Computed values

Within r2SCAN, the O interstitial solute at the 64° (8 $\bar{9}$ 1 12)/(3 2 $\bar{5}$ $\bar{1}$8) asymmetric GB in hcp-Ru (site ranked 134 of 159 by stability with a machine-learned interatomic potential (1 = most stable), 0.8 solute atoms/nm²) is found to have a minimum O-Ru distance of 1.91 angstrom, a net atomic charge of the O solute from Bader analysis of -0.98 e and a Voronoi cell volume of the O solute of 10.1 Å^3.